DFT-r2SCAN run on V2AlC in P63/mmc, Ru on Al's site (remark: not checked against measurements) finished: solution energy (against bulk Ru and bulk Al) = 0.66 eV
ωB97M-V/SMD//B3LYP-D4 run on Si–O bond cleavage in SiH2(OSiH3)–OSiH3 (HSQ cluster model) by HF2⁻ in aqueous solution, 3 added explicit waters, c(etchant) = 1 mol/L, along the associative path (remark: this method missed its lab check) finished: Gibbs energy barrier at 25 °C (largest rise from the reactants or any minimum reached first) = 43.9 kJ/mol, log10 of the Eyring rate per bond in s⁻¹ (25 °C, 1 mol/L of etchant) = 5.1, log10 of the second-order Eyring rate constant per bond in L mol⁻¹ s⁻¹ (25 °C, dilute limit) = 5.1
HSE06 on r2SCAN geometries run on amorphous mixed oxide of indium, gallium and zinc in the atomic proportions 5:1:3, O atom (bonded to 3 In; 3.75 Å from the defect) at interstitial H (charge +1; as a hydroxyl; nearest metals In at 2.6 Å, Zn at 2.6 Å, In at 2.6 Å, In at 2.6 Å and In at 2.7 Å) (remark: such values missed their lab check; a learned potential made the glass) finished: quadrupole coupling C_Q of ¹⁷O = 5.76 MHz
scalar-relativistic ωB97M-V run on isolated neutral He–Zr atom pair, lowest-energy state found, with respect to the isolated atoms (remark: not checked against measurements) finished: interaction energy (2.2 Å apart) = 0.341 eV, interaction energy (2.4 Å apart) = 0.282 eV
rev-vdW-DF2 run on the reaction SiBr2I* → SiBr2* + I* on Si-terminated TaSi2(10-12) (remark: this method missed its lab check) finished: activation barrier from the adsorbed reactant = 0.08 eV
DFT-r2SCAN run on rutile germanium dioxide in P4_2/mnm, cerium-on-germanium substitution finished: Bader charge of the Ce atom (defect charge 0) = 2.43 e
HSE06 on r2SCAN geometries run on amorphous ternary oxide containing indium and gallium in a mole ratio of 1 to 2, O atom (bonded to 2 In and 2 Ga; 3.15 Å from the defect) at interstitial H (charge -1; as a hydroxyl; nearest metals Ga at 2.3 Å, Ga at 2.5 Å, In at 2.7 Å, Ga at 2.9 Å and In at 3.1 Å) (remark: such values missed their lab check; a learned potential made the glass; metals trap two of the electrons, and in HSE06 such forms are almost never as stable as charge +1) finished: quadrupole coupling C_Q of ¹⁷O = 1.71 MHz
HISS run on a regular O atom near the interface of amorphous HfO2 on amorphous InGaZnO4, 6.4 Å into the amorphous InGaZnO4 from interface 1, total charge +1, reaction: O-H → H on another O, sought towards the channel's middle (remark: one path at one site in one model; not checked against measurements) finished: forward barrier = 0.05 eV, reverse barrier = 0.42 eV, reaction energy (final less initial state) = -0.36 eV